| crystal | space group | functional | result |
|---|---|---|---|
| V3Ge5 | Pnna | r²SCAN | closest V–Ge contact distance 2.45 Å |
| ZrTi3Nb | C2/m | r²SCAN | closest Ti–Nb contact distance 2.72 Å; closest Zr–Nb contact distance 2.93 Å |
| C16H24MnN6O10S4 | P-1 | r2SCAN+rVV10 | closest C–S contact distance 1.70 Å; closest Mn–O contact distance 2.13 Å |
| alluaudite-type KCu4(AsO4)3 | - | r²SCAN | closest As–O contact distance 1.68 Å; closest Cu–O contact distance 1.92 Å; closest K–O contact distance 2.65 Å |
| Rb2LiAs | Cmcm | r2SCAN+rVV10 | closest Li–As contact distance 2.47 Å; Rb–Rb nearest-neighbor distance 3.51 Å |
| Co2NiSb6 | P-31m | r²SCAN | closest Co–Sb contact distance 2.50 Å; closest Ni–Sb contact distance 2.58 Å |
| Zr2FeCu | P4/mmm | r²SCAN | closest Zr–Fe contact distance 2.77 Å; closest Zr–Cu contact distance 2.84 Å |
| Y3Se2S | Immm | r²SCAN | closest Y–S contact distance 2.72 Å; closest Y–Se contact distance 2.84 Å |
| Y3CuAg2 | P4/mmm | r²SCAN | closest Y–Cu contact distance 3.03 Å; closest Y–Ag contact distance 3.12 Å |
| MnAg2Au | Pmm2 | r²SCAN | closest Mn–Au contact distance 2.74 Å; Ag–Ag nearest-neighbor distance 2.82 Å |
| Y4PdSe3 | Cmmm | r²SCAN | closest Y–Pd contact distance 2.80 Å; closest Y–Se contact distance 2.89 Å |
| Y3RhAg2 | P-3m1 | r²SCAN | closest Y–Rh contact distance 3.03 Å; closest Y–Ag contact distance 3.04 Å |
| FeCr2SeS3 | Cm | r²SCAN | closest Cr–S contact distance 2.36 Å; closest Fe–S contact distance 2.42 Å; closest Cr–Se contact distance 2.52 Å |
| Ti2FeNi9 | P4/mmm | r²SCAN | closest Fe–Ni contact distance 2.48 Å; Ni–Ni nearest-neighbor distance 2.48 Å; closest Ti–Ni contact distance 2.51 Å |
| Rb2La2USe6 | C2/m | r2SCAN+rVV10 | closest U–Se contact distance 2.85 Å; closest La–Se contact distance 3.00 Å; closest Rb–Se contact distance 3.45 Å |
| SrCu(SO4)2 | P-1 | r2SCAN+U | closest S–O contact distance 1.46 Å; closest Cu–O contact distance 1.99 Å; closest Sr–O contact distance 2.75 Å |